a mean-field microkinetic model on RPBE//rev-vdW-DF2 (worse than guessing on published processes) run on thermal Ru ALD recipe on Ru(101̄1) with a Ru(C₆H₆)(CHD) dose, then a dose of O₃, then one of H₂, doses: 10 Pa for 2 s then 100 Pa for 10 s then 100 Pa for 10 s, with 5 s purges, chd: 1,3-cyclohexadiene (remark: this model missed its lab check; the model has no sink for the precursor's carbon, so any that stays limits growth; saturation is unsure, as dense layers rebuild the surface; no growth of Ru; that may be false, as this functional puts deposition too far uphill) finished: net number of Ru atoms deposited per unit area per cycle at 100 °C = 0.00 atoms/nm², net number of Ru atoms deposited per unit area per cycle at 200 °C = 0.00 atoms/nm²